Calculated properties

compound & space group & case & functional & remark & result \\
\hline
Y$_{3}$CuAl$_{3}$Si$_{2}$ & P31m & Sn$_\text{Al}$ defect, 1 in 9 & DFT (LDA) & doubtful: it includes the strain energy of another functional's geometry & ΔE$_{sub}$ 0.36 eV \\
HfZrAg (100) & P4/nmm & 7.7 Å film & DFT-r2SCAN & - & electron work function 3.41 eV \\
Y$_{4}$AuAl$_{3}$ & P4/mmm & Y$_\text{i}$[0] defect, 32-atom cell & mBEEF & doubtful & density of states within about 0.4 eV of the Fermi energy 0.600 states/eV per atom \\
Sc4RhPd3 & P4/mmm & (110) surface, 6.8 Å film & r²SCAN+SOC & - & computed energy band gap 0.00 eV \\
NaCl-type gallium monotelluride & - & Br$_\text{Te}$ defect, 1 in 27 & N12 & - & ΔE$_{sub}$ -0.20 eV \\
Sc$_{4}$C$_{2}$F$_{3}$ & P$\bar{3}$m1 & sheet, 1 layer & DFT (LDA) & - & density of states within about 0.2 eV of the Fermi energy 0.332 states/eV per atom \\
Cd$_{3}$Zn$_{4}$S$_{3}$Te$_{4}$ & R3m & Bi$_\text{S}$ defect (site 2 of 3), 1 in 9 & DFT-PBEsol & doubtful: it relaxed to a cell whose proportions differ from the given one's by over 8% & total spin magnetic moment of the cell 0.171 μ_B; maximum local spin moment 0.025 μ_B \\
HfZr$_{3}$Sb$_{2}$P$_{2}$ (11$\bar{2}$0) & P3m1 & 3.8 Å film & DFT-HSE06 & - & density of states within about 0.2 eV of the Fermi energy 0.364 states/eV per atom \\